First-principles data

Task: estimate the PBEsol on HSE06 geometries result for Sn on Ga's site next to interstitial F in wurtzite GaN (P63mc) (charge +1, spin 1/2, about C1 symmetry, nucleus: Ga with 4 N at 1.92 to 1.97 Å, 1.94 Å from the atom with the most spin) (remark: the isotropic part lacks core polarization).
Answer: ⁶⁹Ga isotropic hyperfine coupling -65.6 MHz and Ga-69 dipolar hyperfine constant A_dip (A∥ = A_iso + 2A_dip) -1.42 MHz